Simulation summary

Zn3Sb2O6 [P21/c] by DFT-PBEsol -> average volume per atom 15.7 Å3/atom
KAuCdS2 [P2/c] by vdW-DF-C09 -> average volume per atom 24.8 Å3/atom